First-principles data

PBE+D3 gives Zn_Ge× in Ge1 O6 Sn1 Zn2 (space group R3, no. 146) (40-atom cell) a net spin magnetic moment per cell of 2 Bohr magnetons and a max. atomic spin moment m_s of 0.190 Bohr magnetons.
DFT (PBEsol) predicts that Hf-site vanadium in hafnium tin oxide HfSnO4 (space group I41/amd, no. 141) (1 in 4) has a net spin magnetic moment per cell of 1 Bohr magnetons and a max. atomic spin moment m_s of 1.095 Bohr magnetons.
vdW-DF-C09 gives V_H× in gamma-HAlO2 (space group Cmc21, no. 36) (32-atom cell) a net spin magnetic moment per cell of 0.998 Bohr magnetons and a max. atomic spin moment m_s of 0.554 Bohr magnetons.
DFT (r2SCAN) predicts that a neutral N vacancy in BaC2N2S2 (space group C2/c) (28-atom cell) has a net spin magnetic moment per cell of 1 Bohr magnetons and a max. atomic spin moment m_s of 0.339 Bohr magnetons.
DFT (PBEsol) predicts that V_Sb× (site 3 of 6) in gallium aluminum antimonide GaAl5Sb6 (space group Pm, no. 6) (24-atom cell) (remark: doubtful) has a net spin magnetic moment per cell of 0.224 Bohr magnetons and a max. atomic spin moment m_s of 0.015 Bohr magnetons.
DFT (PBEsol) gives Pb_Ga (site 2 of 2) in gallium aluminum arsenide Ga2Al3As5 (space group Cm, no. 8) (1 in 6) (remark: doubtful) a net spin magnetic moment per cell of 0.205 Bohr magnetons and a max. atomic spin moment m_s of 0.024 Bohr magnetons.
DFT (PBE) gives V_Ga× (site 3 of 4) in gallium aluminum arsenide Ga4Al3As7 (space group Cm, no. 8) (42-atom cell) (remark: doubtful) a net spin magnetic moment per cell of 1 Bohr magnetons.
PBE+D3(BJ) predicts that P_Se (site 2 of 3) in Ga1 In3 S1 Se3 (space group P3m1, no. 156) (1 in 12) (remark: doubtful: the moment doesn't fit the electron count, so bands are partly filled on this k-mesh) has a net spin magnetic moment per cell of 0.555 Bohr magnetons and a max. atomic spin moment m_s of 0.066 Bohr magnetons.
DFT (LDA) gives Cl substituting for Se in MoSSe (space group P-6m2) (1 in 8) (remark: doubtful) a net spin magnetic moment per cell of 0.046 Bohr magnetons and a max. atomic spin moment m_s of 0.010 Bohr magnetons.
vdW-DF-C09 predicts that Pb substituting for In (site 2 of 2) in ε-InSe (space group P-6m2) (1 in 16) (remark: doubtful: the moment doesn't fit the electron count, so bands are partly filled on this k-mesh) has a net spin magnetic moment per cell of 0.763 Bohr magnetons and a max. atomic spin moment m_s of 0.168 Bohr magnetons.
r2SCAN+D4 predicts that Sb_S (next to 3 In) in rhombohedral ZnIn2S4 (6.25% Sb) (remark: doubtful: the moment doesn't fit the electron count, so bands are partly filled on this k-mesh) has a net spin magnetic moment per cell of 0.778 Bohr magnetons and a max. atomic spin moment m_s of 0.128 Bohr magnetons.
DFT (PBEsol) predicts that Si_Ga (site 2 of 3) in gallium aluminum phosphide Ga3AlP4 (space group P3m1, no. 156) (8.33% Si) (remark: doubtful) has a net spin magnetic moment per cell of 0.328 Bohr magnetons and a max. atomic spin moment m_s of 0.021 Bohr magnetons.
vdW-DF-cx gives V_W× in tungsten molybdenum sulfide WMoS4 (space group R3m, no. 160) (24-atom cell) (remark: doubtful) a net spin magnetic moment per cell of 0.165 Bohr magnetons and a max. atomic spin moment m_s of 0.019 Bohr magnetons.
r2SCAN+D3(BJ)-ATM gives Bi_Hf in Ge1 Hf1 Mg2 O6 (space group R3, no. 146) (1 in 4) a net spin magnetic moment per cell of 1 Bohr magnetons and a max. atomic spin moment m_s of 0.185 Bohr magnetons.
PW91 predicts that Co_Ti× (site 1 of 2) in cobalt nickel titanium oxide CoNiTi2O6 (space group R3, no. 146) (40-atom cell) (remark: not the ground state) has a net spin magnetic moment per cell of 21 Bohr magnetons and a max. atomic spin moment m_s of 2.607 Bohr magnetons.
DFT (r2SCAN) predicts that V_In× in indium gallium nitride InGaN2 (space group P-4m2, no. 115) (under -0.5% of biaxial strain in the (001) plane (on the ordered crystal's own axes), 32-atom cell) has a net spin magnetic moment per cell of 3 Bohr magnetons and a max. atomic spin moment m_s of 0.521 Bohr magnetons.
r2SCAN+rVV10 gives Sb_Zr in S3 Se1 Ti1 Zr1 (space group P3m1, no. 156) (1 in 4) (remark: doubtful) a net spin magnetic moment per cell of 0.124 Bohr magnetons and a max. atomic spin moment m_s of 0.020 Bohr magnetons.
r2SCAN+D4 predicts that a neutral S-on-Bi antisite (next to 3 S) in Bi3Te2S (space group P-3m1) (36-atom cell) (remark: doubtful) has a net spin magnetic moment per cell of 0.333 Bohr magnetons and a max. atomic spin moment m_s of 0.028 Bohr magnetons.
DFT (PBE) gives V_Mg× in magnesium tantalum oxide MgTa2O6 (space group Pmn21, no. 31) (36-atom cell) a net spin magnetic moment per cell of 2 Bohr magnetons and a max. atomic spin moment m_s of 0.251 Bohr magnetons.
DFT (r2SCAN) gives V_Se× in a sheet of Hf1 S1 Se1 (36-atom cell) (remark: doubtful) a net spin magnetic moment per cell of 0.500 Bohr magnetons and a max. atomic spin moment m_s of 0.049 Bohr magnetons.
DFT (PBEsol) gives V_Bi× in sodium bismuth oxide Na3BiO4 (space group P2/c, no. 13) (32-atom cell) a net spin magnetic moment per cell of 5.001 Bohr magnetons and a max. atomic spin moment m_s of 0.834 Bohr magnetons.
HSE03 predicts that Ge substituting for As in zinc-blende InAs (space group F-43m) (25% Ge) (remark: doubtful) has a net spin magnetic moment per cell of 0.261 Bohr magnetons and a max. atomic spin moment m_s of 0.074 Bohr magnetons.
DFT (LDA) gives Hg_Al in Al1 B3 N4 (space group Pm, no. 6) (1 in 4) a net spin magnetic moment per cell of 1 Bohr magnetons and a max. atomic spin moment m_s of 0.149 Bohr magnetons.
DFT (LDA) gives Sn_Al in wurtzite AlAs (1 in 24) (remark: doubtful) a net spin magnetic moment per cell of 0.000 Bohr magnetons and a max. atomic spin moment m_s of 0.000 Bohr magnetons.
hybrid DFT (HSE06) gives As_S (next to 4 Hg) in magnesium mercury zinc sulfide MgHg2ZnS4 (space group Pmm2, no. 25) (25% As) (remark: doubtful) a net spin magnetic moment per cell of 0.000 Bohr magnetons and a max. atomic spin moment m_s of 0.000 Bohr magnetons.
DFT (PBEsol) predicts that Ge_Al in layered α-LiAlO2 (under +1% of biaxial strain in the (0001) plane ({111} on the underlying cubic axes), 1 in 13) has a net spin magnetic moment per cell of 1 Bohr magnetons and a max. atomic spin moment m_s of 0.341 Bohr magnetons.
DFT (PBE) predicts that In_Cd in cadmium aluminum selenide CdAl2Se4 (space group I41/amd, no. 141) (1 in 4) (remark: doubtful) has a net spin magnetic moment per cell of 0.000 Bohr magnetons and a max. atomic spin moment m_s of 0.000 Bohr magnetons.
PBE+D3(BJ) gives V_I× (site 4 of 6) in Cl1 I3 Pb2 (space group P3m1, no. 156) (36-atom cell) (remark: doubtful: the moment doesn't fit the electron count, so bands are partly filled on this k-mesh) a net spin magnetic moment per cell of 0.556 Bohr magnetons and a max. atomic spin moment m_s of 0.057 Bohr magnetons.
DFT (PBEsol) gives P_O in rutile (TiO2) (1 in 16) (remark: doubtful) a net spin magnetic moment per cell of 1 Bohr magnetons.
DFT (r2SCAN) predicts that a neutral Sc vacancy (site 3 of 3) in YSc3AlN5 (space group Cm) (50-atom cell) (remark: doubtful: the moment doesn't fit the electron count, so bands are partly filled on this k-mesh) has a net spin magnetic moment per cell of 1.599 Bohr magnetons and a max. atomic spin moment m_s of 0.450 Bohr magnetons.
r2SCAN+rVV10 gives Br_S (next to 2 Si) in S4 Si1 Sn1 (space group P-4m2, no. 115) (1 in 16) (remark: doubtful) a net spin magnetic moment per cell of 0.333 Bohr magnetons and a max. atomic spin moment m_s of 0.053 Bohr magnetons.
DFT (PBEsol) gives V_Mg× (site 2 of 2) in magnesium cadmium zinc selenide Mg3Cd2Zn3Se8 (space group Cmm2, no. 35) (32-atom cell) (remark: doubtful: the moment doesn't fit the electron count, so bands are partly filled on this k-mesh) a net spin magnetic moment per cell of 0.559 Bohr magnetons and a max. atomic spin moment m_s of 0.049 Bohr magnetons.